Computed values

Q: What does r2SCAN+SOC give for Sb<sub>Zn</sub> in orthorhombic ZnCdSeTe in I2<sub>1</sub>2<sub>1</sub>2<sub>1</sub> (on 1 of 8 sublattice sites) (remark: doubtful: it includes the strain energy of another functional's geometry)?
A: The ΔE<sub>sub</sub> is 2.97 eV.

Q: What does r²SCAN give for the orthorhombic TlK<sub>2</sub>Br<sub>3</sub> (1 0 0) surface in Immm (9.3-Å-thick slab)?
A: The valence band maximum below the vacuum level is 5.32 eV.

Task: estimate the GGA-PBEsol result for cubic BiInMg in F-43m.
Answer: Hill shear modulus 13.57 GPa, modulus of elasticity (Hill average) 36.54 GPa, C<sub>11</sub> 69.63 GPa, C<sub>12</sub> 24.84 GPa, C<sub>44</sub> 9.58 GPa and ν<sub>VRH</sub> 0.347

Task: estimate the vdW-DF3-opt1 result for the tetragonal AlZr<sub>4</sub> (1 1 0) surface in I4/m (14.9-Å-thick slab).
Answer: WF 3.56 eV

Task: estimate the HSE06+D3(BJ) result for neutral Xe<sub>i</sub> in monoclinic AlGa<sub>2</sub>Te<sub>3</sub> in C2/m (36-atom simulation cell).
Answer: calculated largest energy gap near the Fermi level 1.093 eV and calculated HOMO-LUMO energy gap ΔE<sub>HL</sub> 1.093 eV

Task: estimate the r2SCAN+D3(BJ) result for monoclinic AsTe<sub>2</sub> in P2<sub>1</sub>.
Answer: unit-cell parameter a 4.484 angstrom, length of lattice vector b 11.28 angstrom and cell parameter along the c axis 7.586 angstrom

Task: estimate the GGA-PBEsol result for orthorhombic V<sub>3</sub>SiC in Cmcm.
Answer: average DOS within approximately ±0.4 eV of the Fermi level 0.623 states/eV per atom

Q: What does vdW-DF2 give for monoclinic Cu<sub>2</sub>AuAg<sub>7</sub>Mn in Cm?
A: The net magnetization is 0.36 Bohr magnetons per atom.